Computed values

[r2SCAN] cubic Pd2MgSb (Fm-3m): number of 4d electrons per palladium atom in filled states = 9.5, band center ε_4d − EF of occupied Pd states = -3.34 eV, number of 5s electrons per antimony atom in filled states = 1.6, band center ε_5s − EF of occupied Sb states = -10.14 eV, number of 5p electrons per antimony atom in filled states = 3.8, band center ε_5p − EF of occupied Sb states = -4.22 eV
[r2SCAN] AgSnP14 (Pnma): number of 3p electrons per phosphorus atom in filled states = 3.4, band center ε_3p − EF of occupied P states = -4.03 eV
[r2SCAN] orthorhombic URbSbO6 (Imma): number of 4p electrons per rubidium atom in filled states = 6.0, occupied Rb 4p band center relative to the valence band maximum = -9.41 eV, number of 6d electrons per uranium atom in filled states = 1.7, occupied U 6d band center relative to the valence band maximum = -3.39 eV, number of 5f electrons per uranium atom in filled states = 2.4, occupied U 5f band center relative to the valence band maximum = -2.13 eV
[r2SCAN] YRh2B2 (Fddd): number of 4d electrons per yttrium atom in filled states = 1.8, band center ε_4d − EF of occupied Y states = -3.13 eV, number of 4d electrons per rhodium atom in filled states = 8.1, band center ε_4d − EF of occupied Rh states = -3.97 eV, number of 2p electrons per boron atom in filled states = 2.4, band center ε_2p − EF of occupied B states = -4.16 eV
[r2SCAN] inverse Heusler InNiMn2: number of 3d electrons per manganese atom in filled states = 5.6, band center ε_3d − EF of occupied Mn states = -3.40 eV, number of 3d electrons per nickel atom in filled states = 8.9, band center ε_3d − EF of occupied Ni states = -1.75 eV, number of 5s electrons per indium atom in filled states = 1.3, band center ε_5s − EF of occupied In states = -6.71 eV
[r2SCAN] BaLaGe2 (Cmcm): number of 4s electrons per germanium atom in filled states = 1.5, band center ε_4s − EF of occupied Ge states = -8.35 eV, number of 4p electrons per germanium atom in filled states = 3.0, band center ε_4p − EF of occupied Ge states = -2.44 eV
[r²SCAN+rVV10] orthorhombic FrZnCmS3 (Cmcm): number of 3d electrons per zinc atom in filled states = 10, occupied Zn 3d band center relative to the valence band maximum = -6.14 eV, occupation number n_6d per Cm atom = 2.0, occupation number n_5f per Cm atom = 7.2, ε_5f − E_VBM (Cm, occupied states) = -1.92 eV, number of 3p electrons per sulfur atom in filled states = 4.9
[r²SCAN+rVV10] monoclinic C8H16Br4S2Te (P21/c): number of 2p electrons per carbon atom in filled states = 3.2, number of 1s electrons per hydrogen atom in filled states = 0.7, occupied H 1s band center relative to the valence band maximum = -5.30 eV, number of 5s electrons per tellurium atom in filled states = 2.0, occupied Te 5s band center relative to the valence band maximum = -10.94 eV, number of 5p electrons per tellurium atom in filled states = 2.9
[r2SCAN] tetragonal Au6MnGe (I4/mmm): number of 3d electrons per manganese atom in filled states = 5.4, band center ε_3d − EF of occupied Mn states = -3.45 eV, number of 5d electrons per gold atom in filled states = 9.7, band center ε_5d − EF of occupied Au states = -4.47 eV, number of 4s electrons per germanium atom in filled states = 1.8, band center ε_4s − EF of occupied Ge states = -7.88 eV
[r²SCAN+rVV10] CuTe (P-3m1): number of 3d electrons per copper atom in filled states = 9.7, band center ε_3d − EF of occupied Cu states = -3.02 eV, number of 5s electrons per tellurium atom in filled states = 1.9, band center ε_5s − EF of occupied Te states = -11.30 eV, number of 5p electrons per tellurium atom in filled states = 4.4, band center ε_5p − EF of occupied Te states = -2.94 eV
[r²SCAN+rVV10] monoclinic Sn2ZrF8 (C2/m): number of 2p electrons per fluorine atom in filled states = 5.6, occupied F 2p band center relative to the valence band maximum = -3.89 eV
[r2SCAN] monoclinic CuLa2Ge (P21/m): number of 5d electrons per lanthanum atom in filled states = 2.1, band center ε_5d − EF of occupied La states = -1.69 eV, number of 4f electrons per lanthanum atom in filled states = 0.1, band center ε_4f − EF of occupied La states = -1.37 eV, number of 3d electrons per copper atom in filled states = 9.7, band center ε_3d − EF of occupied Cu states = -3.21 eV
[r²SCAN+U+rVV10] monoclinic Mn5MgI12 (C2/m): number of 3d electrons per manganese atom in filled states = 5.2, occupied Mn 3d band center relative to the valence band maximum = -3.93 eV, number of 5p electrons per iodine atom in filled states = 5.5, occupied I 5p band center relative to the valence band maximum = -2.02 eV
[r²SCAN+U] orthorhombic FeBiSr2O5 (Cmc21): number of 2p electrons per oxygen atom in filled states = 5.2, occupied O 2p band center relative to the valence band maximum = -2.24 eV
[r²SCAN+U] orthorhombic CrMgF5 (P212121): number of 3d electrons per chromium atom in filled states = 3.8, occupied Cr 3d band center relative to the valence band maximum = -2.09 eV, number of 2p electrons per fluorine atom in filled states = 5.7, occupied F 2p band center relative to the valence band maximum = -3.71 eV
[r2SCAN] tetragonal Pt3YSb (I4mm): number of 5p electrons per antimony atom in filled states = 3.4, band center ε_5p − EF of occupied Sb states = -4.56 eV
[r2SCAN] tetragonal SnAg2Y2 (P4/mbm): number of 5p electrons per tin atom in filled states = 3.1, band center ε_5p − EF of occupied Sn states = -2.46 eV
[r²SCAN+rVV10] monoclinic CsSiTe3 (Cc): number of 5p electrons per cesium atom in filled states = 6.0, occupied Cs 5p band center relative to the valence band maximum = -8.46 eV, number of 3p electrons per silicon atom in filled states = 2.5, number of 5s electrons per tellurium atom in filled states = 1.8, occupied Te 5s band center relative to the valence band maximum = -10.53 eV, number of 5p electrons per tellurium atom in filled states = 4.4
[r2SCAN] Rb2GeO2S (P-1): number of 4p electrons per rubidium atom in filled states = 6.0, occupied Rb 4p band center relative to the valence band maximum = -9.76 eV, number of 4s electrons per germanium atom in filled states = 0.7, occupied Ge 4s band center relative to the valence band maximum = -7.39 eV, number of 4p electrons per germanium atom in filled states = 1.4, occupied Ge 4p band center relative to the valence band maximum = -4.64 eV
[r2SCAN] tetragonal Zn3CoY4 (P4/mmm): number of 4d electrons per yttrium atom in filled states = 2.5, band center ε_4d − EF of occupied Y states = -1.70 eV, number of 3d electrons per cobalt atom in filled states = 7.8, band center ε_3d − EF of occupied Co states = -1.84 eV, number of 3d electrons per zinc atom in filled states = 9.9, band center ε_3d − EF of occupied Zn states = -7.20 eV
[r2SCAN] orthorhombic Pt2KRbO4 (Amm2): number of 4p electrons per rubidium atom in filled states = 6.0, occupied Rb 4p band center relative to the valence band maximum = -10.28 eV, number of 3p electrons per potassium atom in filled states = 6.0, occupied K 3p band center relative to the valence band maximum = -13.32 eV, number of 5d electrons per platinum atom in filled states = 8.0, occupied Pt 5d band center relative to the valence band maximum = -2.90 eV
[r2SCAN] Hf4PdCuP2 (Pm): number of 5d electrons per hafnium atom in filled states = 3.1, band center ε_5d − EF of occupied Hf states = -2.45 eV, number of 4d electrons per palladium atom in filled states = 9.0, band center ε_4d − EF of occupied Pd states = -4.33 eV, number of 3d electrons per copper atom in filled states = 9.6, band center ε_3d − EF of occupied Cu states = -3.96 eV
[r2SCAN] cubic AgPd4La (F-43m): number of 5d electrons per lanthanum atom in filled states = 2.1, band center ε_5d − EF of occupied La states = -2.41 eV, number of 4f electrons per lanthanum atom in filled states = 0.2, band center ε_4f − EF of occupied La states = -2.22 eV, number of 4d electrons per palladium atom in filled states = 9.3, band center ε_4d − EF of occupied Pd states = -2.55 eV
[r2SCAN] cubic Ni3SrP3 (Pm-3n): number of 3d electrons per nickel atom in filled states = 8.8, band center ε_3d − EF of occupied Ni states = -2.51 eV, number of 3p electrons per phosphorus atom in filled states = 3.9, band center ε_3p − EF of occupied P states = -3.91 eV
[r²SCAN+rVV10] C18H12O4S4 (P-1): number of 3p electrons per sulfur atom in filled states = 3.7, occupied S 3p band center relative to the valence band maximum = -3.80 eV
[r2SCAN] orthorhombic In5Pd3Mg2 (Cmc21): number of 4d electrons per palladium atom in filled states = 9.4, band center ε_4d − EF of occupied Pd states = -3.42 eV, number of 5s electrons per indium atom in filled states = 1.2, band center ε_5s − EF of occupied In states = -5.78 eV, number of 5p electrons per indium atom in filled states = 2.2, band center ε_5p − EF of occupied In states = -3.25 eV
[r2SCAN] orthorhombic Rh2Ti3Si3 (Cmcm): number of 3d electrons per titanium atom in filled states = 2.9, band center ε_3d − EF of occupied Ti states = -1.78 eV, number of 4d electrons per rhodium atom in filled states = 8.4, band center ε_4d − EF of occupied Rh states = -3.49 eV, number of 3p electrons per silicon atom in filled states = 3.0, band center ε_3p − EF of occupied Si states = -3.77 eV
[r2SCAN] hexagonal Zn2Pd6P (P-62m): number of 4d electrons per palladium atom in filled states = 9.4, band center ε_4d − EF of occupied Pd states = -2.88 eV, number of 3d electrons per zinc atom in filled states = 10, band center ε_3d − EF of occupied Zn states = -7.00 eV, number of 3p electrons per phosphorus atom in filled states = 3.4, band center ε_3p − EF of occupied P states = -5.52 eV
[r2SCAN] SrPdSn2 (Cmcm): number of 4d electrons per palladium atom in filled states = 9.4, band center ε_4d − EF of occupied Pd states = -3.47 eV, number of 5s electrons per tin atom in filled states = 1.6, band center ε_5s − EF of occupied Sn states = -7.31 eV, number of 5p electrons per tin atom in filled states = 3.0, band center ε_5p − EF of occupied Sn states = -2.76 eV
[r²SCAN+rVV10] rhombohedral BiRbSeS (R3m): number of 4p electrons per rubidium atom in filled states = 6.0, occupied Rb 4p band center relative to the valence band maximum = -10.44 eV, number of 6s electrons per bismuth atom in filled states = 2.0, occupied Bi 6s band center relative to the valence band maximum = -9.54 eV, number of 6p electrons per bismuth atom in filled states = 2.2, number of 4p electrons per selenium atom in filled states = 4.8
[r2SCAN] tetragonal Zn9Cu2Sr (I41/amd): number of 3d electrons per copper atom in filled states = 9.8, band center ε_3d − EF of occupied Cu states = -3.27 eV, number of 3d electrons per zinc atom in filled states = 10, band center ε_3d − EF of occupied Zn states = -7.48 eV
[r2SCAN] Sc3IrAg2 (Cmmm): number of 3d electrons per scandium atom in filled states = 1.9, band center ε_3d − EF of occupied Sc states = -2.23 eV, number of 5d electrons per iridium atom in filled states = 8.1, band center ε_5d − EF of occupied Ir states = -2.98 eV, number of 4d electrons per silver atom in filled states = 9.7, band center ε_4d − EF of occupied Ag states = -5.43 eV